| Formula | Space group | Case | Functional | Remark | Overall reaction energy per atom removed [eV] |
|---|---|---|---|---|---|
| bulk HfF4 | C2/c | etch reaction HfF4(s) + 3 HI(g) → HfFI3(g) + 3 HF(g) | rev-vdW-DF2//r2SCAN+rVV10 | only r2SCAN+rVV10 has a lab check's verdict | 3.06 |
| α-AlF$_{3}$(01$\bar{1}$2) plus one AlF$_{3}$ unit | - | reaction Al* + 3 F* + 2 PMe3(g) → AlF3(PMe3)2(g) at the added Al atom (originally bonded to 5 F), 1.92 nm² cell | rev-vdW-DF2//r2SCAN+rVV10 | not checked against measurements | 0.79 |